First-principles data

r²SCAN + T-matrix and Boltzmann transport run on α-alumina in R-3c, P substituting for O, charge -1, defect conc. 1E20 cm-3, w/o free-carrier scattering (remark: this method missed its lab check on dopants that give free carriers) finished: average phonon-defect scattering rate at 2 THz due to the mass difference only = 0.022 ns⁻¹, average phonon-defect scattering rate at 3 THz due to the mass difference only = 0.12 ns⁻¹, average phonon-defect scattering rate at 4 THz due to the mass difference only = 0.41 ns⁻¹, average phonon-defect scattering rate at 6 THz due to the mass difference only = 3.1 ns⁻¹, average phonon-defect scattering rate at 8 THz due to the mass difference only = 11 ns⁻¹, average phonon-defect scattering rate at 12 THz due to the mass difference only = 26 ns⁻¹
HSE06 run on carbon in Fd-3m, W interstitial (remark: a lower state may be missing; this method missed its lab check) finished: most positive stable charge state = 1 e, lowest thermodynamically stable charge state = -1 e
r2SCAN run on amorphous InGaZnO_x (In/Ga/Zn molar ratio 2/3/1), O atom (bonded to 1 In, 1 Ga and 2 Zn; 3.74 Å from the defect) at an O vacancy holding two H (charge 0; as two H on metals; the missing O was bonded to 1 In and 2 Ga; nearest metals Ga at 1.8 Å, In at 2.1 Å, Ga at 2.5 Å, Zn at 3.3 Å and Ga at 3.4 Å) (remark: not checked against measurements; a learned potential made the glass; with the core hole its sign may differ) finished: initial-state contribution to the O 1s binding energy shift from the average over O atoms in the defect-free film = 0.21 eV, initial-state O 1s core-level binding energy shift relative to the same atom in the defect-free structure = 0.01 eV
r2SCAN run on amorphous In-Ga oxide (In:Ga = 3:1), In atom (bonded to 6 O; 3.84 Å from the defect) at interstitial H (charge +1; as a hydroxyl; nearest metals Ga at 2.4 Å, In at 2.5 Å, Ga at 2.5 Å, In at 2.6 Å and In at 3.3 Å) (remark: not checked against measurements; a learned potential made the glass; without the cell's charged background, about 0.2 eV higher per unit of positive charge; with the core hole its sign may differ) finished: initial-state contribution to the In 1s binding energy shift from the average over In atoms in the defect-free film = -0.49 eV, initial-state In 1s core-level binding energy shift relative to the same atom in the defect-free structure = 0.06 eV
rev-vdW-DF2 run on an adlayer of NH3 on Al-terminated θ-CuAl2(001), 1.46 nm² cell finished: work function for an areal density of 5.5 adsorbates per nm² = 2.29 eV, mean Bader charge per adsorbate at 5.5 per nm² = -0.23 e
scalar-relativistic r²SCAN run on pair of neutral Co and Zn atoms in vacuum, pair energy minus the sum of the isolated-atom energies, lowest state found (remark: not checked against measurements; r2SCAN's free Co atom has a configuration that isn't the lowest in CCSD(T)) finished: pair interaction energy at an interatomic distance of 0.9 Å = 144.1 eV, pair interaction energy at an interatomic distance of 1 Å = 87.86 eV, pair interaction energy at an interatomic distance of 1.1 Å = 54.37 eV, pair interaction energy at an interatomic distance of 1.2 Å = 34.22 eV, pair interaction energy at an interatomic distance of 1.3 Å = 21.68 eV, pair interaction energy at an interatomic distance of 1.4 Å = 13.64 eV
CCSD(T)//ωB97X-D3(BJ) run on the gas-phase dissociative ionization e⁻ + MoI → Mo + I⁺ + 2 e⁻ (remark: not checked against measurements; includes a large, rough spin-orbit shift) finished: 0 K thermochemical limit for the reaction = 12.78 eV
r2SCAN run on amorphous form of InGaZnO4, O atom (bonded to 2 In, 1 Ga and 1 Zn; 2.72 Å from the defect) at an O vacancy (charge +2; the missing O was bonded to 1 In and 3 Zn; nearest metals Zn at 2.2 Å, In at 2.2 Å, Zn at 2.4 Å, Zn at 2.5 Å and Zn at 3.3 Å) (remark: such values missed their lab check; a learned potential made the glass) finished: C_Q(¹⁷O) = -2.95 MHz, electric field gradient asymmetry parameter = 0.87
r2SCAN run on amorphous InGaZnO_x (In/Ga/Zn molar ratio 5/1/6), Zn atom (bonded to 4 O; 2.60 Å from the defect) at interstitial H (charge -1; as a hydroxyl; nearest metals Zn at 2.4 Å, Ga at 2.5 Å, Zn at 2.6 Å, In at 2.8 Å and In at 3.0 Å) (remark: such values missed their lab check; a learned potential made the glass; it may ionize in a larger cell; metals trap two of the electrons, and in HSE06 such forms are almost never as stable as charge +1) finished: ⁶⁷Zn quadrupole coupling C_Q (eQV_zz/h) = -15.0 MHz, electric field gradient asymmetry parameter = 0.58
r2SCAN run on wurtzite zinc oxide in P6_3mc, pair made of Mg substituting for Zn and Mg substituting for Zn, defect charge of 0 (remark: such values missed their lab check) finished: initial-state ΔBE(O 1s) vs. defect-free crystal (single atom at r = 1.1 Å from defect center) = -0.50 eV, initial-state ΔBE(O 1s) vs. defect-free crystal (single atom at r = 2.1 Å from defect center) = -0.24 eV, initial-state O 1s core-level binding-energy shift relative to the perfect crystal, averaged over 2 atoms 2.6 Å from the defect center = -0.25 eV, initial-state O 1s core-level binding-energy shift relative to the perfect crystal, averaged over 2 atoms 3.1 Å from the defect center = -0.26 eV, initial-state ΔBE(O 1s) vs. defect-free crystal (single atom at r = 3.4 Å from defect center) = -0.24 eV
r²SCAN + SOC + a Boltzmann size-effect model run on Pt2Al3 in P-3m1, no grain boundaries, completely diffuse surface scattering, orientation average (remark: not checked against measurements; its bulk resistivity comes from a calculation that missed its lab check) finished: film resistivity ρ at t = 5 nm, T = 295 K = 25.2 uOhm cm, film resistivity ρ at t = 10 nm, T = 295 K = 17.1 uOhm cm, film resistivity ρ at t = 20 nm, T = 295 K = 12.5 uOhm cm, film resistivity ρ at t = 50 nm, T = 295 K = 9.42 uOhm cm
transition-state theory on rev-vdW-DF2//r²SCAN+rVV10 run on amorphous HfO2 with 6.7 OH/nm², reaction OH* + BuCCH → C6H9* + H2O (BuCCH = 1-hexyne), 1.19 nm² periodic slab, gas held at 10 Pa (remark: this method missed its lab check on sticking probabilities; one patch of a glass that a learned potential made) finished: Arrhenius activation energy referenced to the adsorbed state at 250 °C = 0.98 eV, log10 of the rate constant from the adsorbed state in s⁻¹ at 250 °C = 2.8, log kb (base 10, backward reaction, s⁻¹) at 250 °C = 11.1, log10 of the reactive sticking coefficient at 250 °C = -8.2
PBEsol run on polar o-ZrO2 with 3.12% of the cations replaced by Ge, σ = 0, Zr31GeO64 SQS (one configuration), monodomain, direction 1 = longest axis, direction 3 = +P defined from the fluorite structure (remark: not checked against measurements) finished: piezoelectric modulus e33 = -1.63 C/m², piezoelectric modulus e31 = -1.83 C/m², piezoelectric modulus e32 = -1.88 C/m², piezoelectric modulus e15 = -0.31 C/m², piezoelectric modulus e24 = 0.86 C/m²
r2SCAN run on diamond-cubic Ge in Fd-3m, interstitial vanadium (V, which isn't a vacancy), net spin 3 μB at charge +2 and 4 μB at charge +1 (remark: such values missed their lab check) finished: relaxation energy in charge state +2, from the equilibrium geometry of charge state +1 = 0.01 eV, Huang-Rhys parameter for charge state +2, from the relaxed geometry of charge state +1 = 0.79, energy of the effective phonon mode at charge +2, 1D configuration coordinate for the +2/+1 transition = 17 meV, relaxation energy in charge state +1, from the equilibrium geometry of charge state +2 = 0.01 eV, Huang-Rhys parameter for charge state +1, from the relaxed geometry of charge state +2 = 0.75, energy of the effective phonon mode at charge +1, 1D configuration coordinate for the +2/+1 transition = 17 meV
ωB97M-V//ωB97X-D3(BJ) run on gas-phase dissociation nPrCHO → CH3CH2CHCHO + H, parent molecule: butanal (remark: not checked against measurements) finished: bond cleavage energy at 0 K = 3.79 eV
r2SCAN run on amorphous InGaZnO_x (In/Ga/Zn molar ratio 4/1/1), In atom (bonded to 6 O; 2.97 Å from the defect) at interstitial H (charge -1; as H on metal; nearest metals In at 1.9 Å, In at 2.0 Å, Ga at 2.8 Å, In at 3.0 Å and In at 3.1 Å) (remark: such values missed their lab check, which had only other elements; a learned potential made the glass; usually not the lowest form at this charge) finished: QCC C_Q for In-115 = -176 MHz, electric field gradient asymmetry parameter = 0.07
r²SCAN+rVV10 run on tin-doped Hf0.5Zr0.5O2, orthorhombic, space group Pbcn (No. 60), 6.25% cation-site doping, zero stress, one Hf15Zr15Sn2O64 special quasirandom structure (SQS) finished: ECN(Sn) = 5.9, average bond length lav of Sn = 2.065 Å, ECN(Hf) = 5.8, average bond length lav of Hf = 2.081 Å, ECN(Zr) = 5.8, average bond length lav of Zr = 2.096 Å
HSE06 run on diamond cubic silicon in Fd-3m, pair made of the H interstitial and a single vacancy, charge-state-specific ground-state geometry finished: ΔEf (q = 0) at a hydrostatic volume change ΔV/V0 = -1.5% = -101 meV, ΔEf (q = 0) at a hydrostatic volume change ΔV/V0 = +1.5% = 77 meV, formation energy shift for q = 0 under -2% in-plane biaxial strain on (001), energetically preferred orientation = -487 meV, formation energy shift for q = 0 under +2% in-plane biaxial strain on (001), energetically preferred orientation = -30 meV, ΔE_form (-1% strain, uniaxial stress ∥ [110], q = 0, most stable orientation) = -203 meV, ΔE_form (+1% strain, uniaxial stress ∥ [110], q = 0, most stable orientation) = -17 meV
LDA on PBEsol geometries run on Al5W in P6_322, randomly located tungsten vacancy defects (V_W), W-site fraction 38%, overall site fraction 6.2/100 finished: electronic density of states at the Fermi energy, N(EF) = 0.35 states/(eV atom)
LAK run on fcc cesium, r2SCAN-relaxed structure finished: average carrier speed at the Fermi level = 6.38 ×10⁵ m/s
PBEsol on r²SCAN geometries run on tungsten disilicide in I4/mmm, Al substituting for Si (remark: not checked against measurements; may not be converged with the cell's size) finished: dissolution energy of Al with elemental bulk Al and Si as reference states = 0.15 eV
harmonic transition-state theory on rev-vdW-DF2 run on the reaction CuO(cod)* → Cu(cod)* + O* on Cu(111), cod: 1,5-cyclooctadiene (remark: this method missed its lab check on barriers; the saddle has no imaginary mode on a rigid slab) finished: log10 of the forward rate constant in s⁻¹ at 200 °C = 11.4, log10 of the forward rate constant in s⁻¹ at 300 °C = 11.6, log10 of the forward rate constant in s⁻¹ at 400 °C = 11.7, base-10 logarithm of the per-site reverse rate constant in s⁻¹ at 300 °C and unit coverages = 12.9
r²SCAN+rVV10 run on amorphous sp²-bonded BN, reaction B-N + H2 → B-H + H-N of one molecule with one B-N bond, at one 1.51 Å bond picked for a low transition state and for a low product, with the attacked B bonded to 3 N, and the leaving N to 3 B at angles of 105° and 135° to the bond (remark: this method missed its lab check on reaction energies; the glass is a bond-switching model) finished: Gibbs energy of reaction ΔrG (25 °C, all partial pressures 1 bar) = -1.95 eV, Gibbs energy of reaction ΔrG (400 °C, all partial pressures 1 bar) = -1.46 eV, Gibbs energy of reaction ΔrG (900 °C, all partial pressures 1 bar) = -0.79 eV
PBEsol ΔSCF on r²SCAN+rVV10 geometries run on low-cristobalite SiO2 (101) facet terminated by single silanols at 4.9/nm², N atom (in C16H42N4Zr; bonded to H, 2 C and Zr; donating an H bond to O) of reacted Zr(NEt2)4 (turned into C16H42N4Zr (with H2 from the slab, on O)), adsorbed at an areal density of 0.61/nm² (remark: not checked against measurements; other products may be lower) finished: core-level N 1s binding-energy shift (relative to N bonded to 2 C and Zr in gaseous Zr(NEt2)4) = 2.40 eV